Computed values

cubic Li<sub>3</sub>SrGaTe<sub>4</sub> (space group #215)
functional: BLYP
formation energy: -0.88 eV/atom

hexagonal Ga<sub>2</sub>InN<sub>3</sub> (space group #186)
functional: PBE
formation energy: -0.19 eV/atom

monoclinic Ti<sub>2</sub>IrNiSi<sub>4</sub> (space group #6)
functional: PBE
remark: doubtful: it includes the strain energy of another functional's geometry
formation energy: -0.47 eV/atom

TaNbMoSi₆ (space group P222₁), 0% unlike-species pairs, P2221 ordering
functional: PET-OMat-S (machine-learned potential)
formation energy: -0.48 eV/atom